First-principles data

| compound | space group | case | method | average nearest-neighbor distance [Å] | distance between the top and bottom atomic planes of the slab [Å] | minimum nearest-neighbour distance [Å] |
|---|---|---|---|---|---|---|
| RhPt (1 1 0) surface | P4/mmm | 9.6 Å film | GGA-PBEsol | 2.677 | 7.599 | 2.661 |